GeSe, 2D sheet, +1.5% biaxial strain in its plane; PBEsol; nearest-neighbor distance averaged over all atoms: 2.501 Å; z_max − z_min of the atomic positions: 2.616 Å; min. Se–1NN distance: 2.501 Å; first-shell Se bond distance (max.): 2.677 Å
IrPd2NiGe2 in P-4m2, +1.6% uniaxial strain along [001], other dimensions held; PBE; nearest-neighbor distance averaged over all atoms: 2.472 Å; min. Ge–1NN distance: 2.467 Å; first-shell Ge bond distance (max.): 2.761 Å
Ni3SO6 in R3, #146, +1.5% biaxial strain in the (0001) plane, other dimensions held; PBE (remark: not the ground state); nearest-neighbor distance averaged over all atoms: 1.817 Å; min. S–1NN distance: 1.630 Å; first-shell S bond distance (max.): 1.882 Å
ordered MgSe0.25Te0.75 in P3m1, #156, +1% biaxial strain in the (0001) plane, other dimensions held; PBE; nearest-neighbor distance averaged over all atoms: 2.744 Å; min. Se–1NN distance: 2.599 Å; first-shell Se bond distance (max.): 2.715 Å
BaWSb2 in I4/mmm, #139, on the lattice of BaCrSb2; PBEsol; nearest-neighbor distance averaged over all atoms: 3.014 Å; average distance from the W site to its 8 nearest neighbors: 2.913 Å
PtPdSi2 in P21, on the lattice of CoPdSi2; r2SCAN; nearest-neighbor distance averaged over all atoms: 2.353 Å; average distance from the Pt site to its 13 nearest neighbors: 2.666 Å
LaAu3SiAl in P2/m, #10, -4.5% uniaxial strain along [100], other dimensions held; PBE; nearest-neighbor distance averaged over all atoms: 2.731 Å; min. La–1NN distance: 3.125 Å; first-shell La bond distance (max.): 3.608 Å
MgZn2O3 in Cm, +2% biaxial strain in the (010) plane, other dimensions held; PBE; nearest-neighbor distance averaged over all atoms: 2.020 Å; min. O–1NN distance: 2.004 Å; first-shell O bond distance (max.): 2.049 Å
V2W3C2N3 in Pm, #6, on the lattice of Nb2W3C2N3; LDA; nearest-neighbor distance averaged over all atoms: 2.176 Å; average distance from the V site to its 6 nearest neighbors: 2.173 Å
SnBiSbTe4, sheet, +3% uniaxial strain in its plane, at right angles to a shortest lattice vector, other dimensions held; PBE; nearest-neighbor distance averaged over all atoms: 3.113 Å; z_max − z_min of the atomic positions: 11.06 Å; min. Bi–1NN distance: 3.082 Å; first-shell Bi bond distance (max.): 3.309 Å
V3S2Se4, 2D sheet, on the lattice of Sn3S2Se4; PBEsol; nearest-neighbor distance averaged over all atoms: 2.388 Å; z_max − z_min of the atomic positions: 2.820 Å; average distance from the V site to its 6 nearest neighbors: 2.529 Å
Ti2NbMoS8 in C2/m, +1% biaxial strain in the (100) plane, other dimensions held; PBEsol; nearest-neighbor distance averaged over all atoms: 2.415 Å; min. Nb–1NN distance: 2.445 Å; first-shell Nb bond distance (max.): 2.450 Å